First-principles data

With BEEF-vdW, we obtain for Ni$_{3}$Co$_{2}$ (Cmmm) a N(E) within ~0.2 eV of E$_{F}$ of 1.260 states/eV per atom, a spin polarization P close to the Fermi level of -75.81 % and a highest spin magnetic moment among all atomic sites of 1.770 μB.
With MS1, we obtain for MgIr$_{2}$Ge$_{2}$ (Pmmn) a N(E) within ~0.2 eV of E$_{F}$ of 0.312 states/eV per atom.
Calculations on La$_{2}$Pt$_{2}$Ag (Cmmm) with r2SCAN-L yield a N(E) within ~0.2 eV of E$_{F}$ of 0.669 states/eV per atom.
With MS-B86bl, we obtain for Pt$_{5}$Ni$_{3}$ (Cmmm) a N(E) within ~0.2 eV of E$_{F}$ of 1.219 states/eV per atom, a spin polarization P close to the Fermi level of -40.22 % and a highest spin magnetic moment among all atomic sites of 0.975 μB.
Calculations on Sc$_{2}$InSe (P6$_{3}$/mmc) with r2SCAN+rVV10 yield a N(E) within ~0.2 eV of E$_{F}$ of 0.558 states/eV per atom.
Calculations on La$_{4}$InSbSe$_{2}$ (P2/m) with DFT-PBEsol yield a N(E) within ~0.2 eV of E$_{F}$ of 0.525 states/eV per atom, a Hill shear modulus of 27.14 GPa, a Young's modulus (Voigt–Reuss–Hill average) of 70.97 GPa, a VRH Poisson's ratio of 0.307, an isotropic aggregate V$_{P}$ of 3.883 km/s and a polycrystalline shear wave velocity of 2.047 km/s.
Calculations on Zr$_{4}$GaSiC$_{2}$ (P$\bar{6}$m2) with DFT-r2SCAN yield a N(E) within ~0.2 eV of E$_{F}$ of 0.345 states/eV per atom.
With vdW-DF2, we obtain for Ni$_{2}$Pd$_{2}$Sn$_{3}$ (Amm2) (with the lattice vectors of Ni$_{2}$Cu$_{2}$Sn$_{3}$) a N(E) within ~0.2 eV of E$_{F}$ of 0.605 states/eV per atom.
With DFT-HSE06, we obtain for UPdSb (P63/mmc) (remark: doubtful: this method may have relaxed the cell to another structure than the given one) a N(E) within ~0.2 eV of E$_{F}$ of 0.576 states/eV per atom.
Calculations on ScPt$_{2}$Cd (P4/mmm) (pressurized to 10 GPa) with WC yield a N(E) within ~0.2 eV of E$_{F}$ of 0.269 states/eV per atom and an average electron speed at the Fermi level of 7.840 10⁵ m/s.
With BLYP, we obtain for RhPt$_{8}$ (I4/mmm) (+1.5% axial strain in the [001] direction) a N(E) within ~0.2 eV of E$_{F}$ of 1.905 states/eV per atom.
With DFT-r2SCAN, we obtain for Pb$_{2}$RuTaO$_{6}$ (P4/mmm) (biaxially strained by -1% in the (110) plane) a N(E) within ~0.2 eV of E$_{F}$ of 0.216 states/eV per atom, a spin polarization P close to the Fermi level of -93.54 %, a highest spin magnetic moment among all atomic sites of 0.770 μB, a strain energy E$_{s}$ of 2.595 meV/atom and a mean biaxial stress (tension positive) of -3.055 GPa.
With DFT-HSE06, we obtain for Ba$_{2}$PdNiSb$_{2}$ (P$\bar{6}$m2) (biaxially strained by -1.2% in the (0001) plane) (remark: doubtful: the cells may be in different spin or electronic states, so their differences needn't come from the stated change) a N(E) within ~0.2 eV of E$_{F}$ of 0.430 states/eV per atom, a spin polarization P close to the Fermi level of -15.52 %, a highest spin magnetic moment among all atomic sites of 0.228 μB, a strain energy E$_{s}$ of 1.989 meV/atom and a mean biaxial stress (tension positive) of -1.712 GPa.
Calculations on MnRh$_{5}$Ag$_{2}$ (I4/mmm) (with the lattice vectors of MnRh$_{5}$Cu$_{2}$) with DFT-HSE06 yield a N(E) within ~0.2 eV of E$_{F}$ of 0.581 states/eV per atom, a spin polarization P close to the Fermi level of 20.72 % and a highest spin magnetic moment among all atomic sites of 3.889 μB.
With DFT-PBEsol, we obtain for TiBi (Pm$\bar{3}$m) a N(E) within ~0.2 eV of E$_{F}$ of 1.371 states/eV per atom and an average electron speed at the Fermi level of 3.236 10⁵ m/s.
With DFT-r2SCAN, we obtain for RuRhNiAg (Cmm2) a N(E) within ~0.2 eV of E$_{F}$ of 1.302 states/eV per atom and an average electron speed at the Fermi level of 2.851 10⁵ m/s.
With DFT-PBEsol, we obtain for Ni$_{7}$Si (Fm$\bar{3}$m) a N(E) within ~0.2 eV of E$_{F}$ of 1.267 states/eV per atom, a spin polarization P close to the Fermi level of -63.68 %, a highest spin magnetic moment among all atomic sites of 0.595 μB, a Hill shear modulus of 98.82 GPa, a Young's modulus (Voigt–Reuss–Hill average) of 259.8 GPa and a C$_{11}$ of 313.7 GPa.
With DFT-PBEsol, we obtain for Ag$_{3}$Sn (P6$_{3}$/mmc) a N(E) within ~0.2 eV of E$_{F}$ of 0.271 states/eV per atom.
Calculations on Ag$_{2}$PdSn (P2$_{1}$/m) with WC yield a N(E) within ~0.2 eV of E$_{F}$ of 0.370 states/eV per atom.
Calculations on MgZn$_{2}$S$_{2}$Se (I4mm) with DFT-PBEsol yield a N(E) within ~0.2 eV of E$_{F}$ of 0.091 states/eV per atom.
Calculations on SrNi$_{2}$Pb$_{2}$ (I4/mmm) with DFT-r2SCAN yield a N(E) within ~0.2 eV of E$_{F}$ of 0.611 states/eV per atom.
Calculations on V$_{3}$Cr$_{5}$ (P4/mmm) (biaxially strained by +2% in the (110) plane) with optB86b-vdW yield a N(E) within ~0.2 eV of E$_{F}$ of 0.632 states/eV per atom.
With LAK, we obtain for Cu$_{3}$Ga (Fm$\bar{3}$m) (with the lattice vectors of Co$_{3}$Ga) a N(E) within ~0.2 eV of E$_{F}$ of 0.256 states/eV per atom and an average electron speed at the Fermi level of 12.22 10⁵ m/s.
Calculations on Pd$_{2}$Co$_{3}$Pt$_{2}$Ni (I$\bar{4}$m2) with DFT-HSE06 yield a N(E) within ~0.2 eV of E$_{F}$ of 0.374 states/eV per atom, a spin polarization P close to the Fermi level of -41.22 % and a highest spin magnetic moment among all atomic sites of 2.428 μB.
Calculations on Y$_{2}$Ni$_{3}$TlGe$_{4}$ (P$\bar{4}$m2) with DFT-PBEsol yield a N(E) within ~0.2 eV of E$_{F}$ of 0.346 states/eV per atom, a C$_{11}$ of 163.0 GPa, a C$_{12}$ of 69.83 GPa, a C$_{13}$ of 97.98 GPa, a C$_{33}$ of 159.7 GPa and a C$_{44}$ of -13.06 GPa.
Calculations on Mg5In (Amm2) with WC yield a N(E) within ~0.2 eV of E$_{F}$ of 0.433 states/eV per atom.
With vdW-DF3-opt2, we obtain for WIr5 (Amm2) a N(E) within ~0.2 eV of E$_{F}$ of 0.799 states/eV per atom.
Calculations on tin telluride (I4/mmm) with DFT-PBEsol yield a N(E) within ~0.2 eV of E$_{F}$ of 0.255 states/eV per atom and an average electron speed at the Fermi level of 6.982 10⁵ m/s.
With vdW-DF3-opt2, we obtain for GeSi$_{7}$ (R$\bar{3}$m) (biaxially strained by +0.8% in the (0001) plane) a N(E) within ~0.2 eV of E$_{F}$ of 0.460 states/eV per atom, a strain energy E$_{s}$ of 1.297 meV/atom and a mean biaxial stress (tension positive) of 1.170 GPa.
Calculations on Mo2Al2C (P63/mmc) with AM05 yield a N(E) within ~0.2 eV of E$_{F}$ of 0.396 states/eV per atom.
Calculations on MnAlSi (P4/nmm) with DFT-r2SCAN yield a N(E) within ~0.2 eV of E$_{F}$ of 0.366 states/eV per atom, a spin polarization P close to the Fermi level of -16.72 % and a highest spin magnetic moment among all atomic sites of 1.921 μB.
With DFT-r2SCAN, we obtain for TaMnNi5Rh (Pmmm) (+1.6% uniaxial strain along [010]) a N(E) within ~0.2 eV of E$_{F}$ of 0.660 states/eV per atom, a spin polarization P close to the Fermi level of -36.73 %, a highest spin magnetic moment among all atomic sites of 3.831 μB, a strain energy E$_{s}$ of 2.531 meV/atom and a uniaxial stress (tension positive) of 3.963 GPa.